Calculated properties

SCAN gives BaRu2GeP (space group I4mm) an electronic density of states near the Fermi level (within about 0.2 eV) of 0.414 states/eV per atom.
LAK gives CaRh2GaSi (space group I4mm) (under an applied pressure of 15 GPa) an electronic density of states near the Fermi level (within about 0.2 eV) of 0.386 states/eV per atom.
r2SCAN meta-GGA predicts that YInSc2Te2 (space group P4mm) has an electronic density of states near the Fermi level (within about 0.2 eV) of 0.935 states/eV per atom.
HSE06 hybrid DFT predicts that Ba2HfTaO6 (space group Fm-3m) has an electronic density of states near the Fermi level (within about 0.2 eV) of 0.178 states/eV per atom.
HSE06+D3(BJ) predicts that ZrTiTe4 (space group P2/m) (uniaxially strained by -1% along [001]) (remark: doubtful) has an electronic density of states near the Fermi level (within about 0.2 eV) of 0.246 states/eV per atom.
AM05 gives LaYRhCu (space group Amm2) an electronic density of states near the Fermi level (within about 0.2 eV) of 0.683 states/eV per atom and a mean carrier speed at the Fermi energy of 3.967 10⁵ m/s.
AM05 gives BaP2 (space group I41/amd) (remark: doubtful) an electronic density of states near the Fermi level (within about 0.2 eV) of 0.317 states/eV per atom.
BLYP gives Zr2TiCu2In3 (space group Amm2) an electronic density of states near the Fermi level (within about 0.2 eV) of 0.766 states/eV per atom, a spin polarization near the Fermi level of -14.35 % and a highest spin moment of any atom of 0.377 μB.
OFR2 predicts that MgGa2 (space group P-62m) has an electronic density of states near the Fermi level (within about 0.2 eV) of 0.394 states/eV per atom.
SG4 predicts that V5Ru (space group Cmmm) ((100) biaxial strain, ε_∥ = +1.5%, ε_⊥ = 0) has an electronic density of states near the Fermi level (within about 0.2 eV) of 1.036 states/eV per atom, a ΔE vs. the undeformed cell of 8.397 meV/atom and a mean in-plane normal stress in the tension-positive convention of 6.907 GPa.
M11-L gives Zn3Ga5 (space group R-3m) an electronic density of states near the Fermi level (within about 0.2 eV) of 0.333 states/eV per atom.
HISS+SOC gives Sc4SbS4 (space group I4/m) an electronic density of states near the Fermi level (within about 0.2 eV) of 0.243 states/eV per atom.